Simulation summary

C, nanosheet by RPBE (remark: without LO-TO splitting) → top zone-centre optical mode 1567 cm-1
AlGaIn2N4 (space group #121) by PET-OMAD-S (machine-learned potential) → total energy with respect to the I-4-ordered phase 29.65 meV per atom
WMoTe4 (space group Pmma), +0.5% uniaxial strain along [001] by rVV10 → elastic strain energy 0.223 meV per atom, uniaxial stress σ (positive in tension) 0.531 GPa
CaCo2CO (space group Fmmm), at 2 GPa by PET-OMat-S (machine-learned potential) (remark: doubtful: it relaxed to a cell whose proportions differ from the given one's by over 8%) → volume per atom 13.7 Å³ per atom
AlGa2As3 (space group #44), under biaxial strain of +2% in the (001) plane by PBEsol → lowest zone-centre optic mode frequency (negative when imaginary) 76.43 cm-1
alpha-Ga2O3 (space group R-3c), +1% uniaxial strain along [0001] by LDA → direction-averaged hole mass m_h (harmonic mean) 1.323 m_e, elastic strain energy 0.887 meV per atom, uniaxial stress σ (positive in tension) 2.955 GPa
Pd2PtCoSi4 (space group #6) by MACE-MPA-0 (machine-learned potential) → Hill-averaged shear modulus G_H 68.39 GPa, VRH Young's modulus 180.5 GPa, Poisson's ratio ν_H in the Hill approximation 0.319, longitudinal sound velocity v_l (polycrystalline) 5.504 km/s, isotropic aggregate V_S 2.835 km/s, elastic-constant Debye temperature T_D 391.0 K
ordered ZnSe0.5S0.5 (space group #156), -2% strain applied along the [11-20] axis by PBEsol → elastic strain energy 2.269 meV per atom, uniaxial stress σ (positive in tension) -1.764 GPa
InAgSeTe (space group #24), under biaxial strain of -2.4% in the (001) plane by PBE → volume per atom 31.4 Å³ per atom
In3Sc2YN6 (space group #8) by HSE03 → computed bandgap 2.28 eV
In2GaAlO6 (space group R3) by revTPSS (remark: doubtful: it includes the strain energy of another functional's geometry) → formation energy per atom -2.01 eV per atom
L12 AuAg3 (space group #221) by MACE-MPA-0 (machine-learned potential) → volume per atom 18.0 Å³ per atom